Computed values

crystal	space group	system	functional	remark	mean electron effective mass [electron masses]
Ga2BN3	Imm2	at 5 GPa	PBEsol	-	0.30
CsPbI3	Cmcm	-	PBEsol	doubtful	0.43